Q: What does HSE06 hybrid DFT give for an O vacancy near the interface of SiO2 on both polar faces of 4H-SiC (depth 4.3 Å in a-SiO2 from interface 2 with the C face (000-1) of 4H-SiC, site with 2 Si neighbours) (remark: one site in one model; shallow levels aren't counted)?
A: The stable charge across the gap of 4H-SiC is 0.00 e.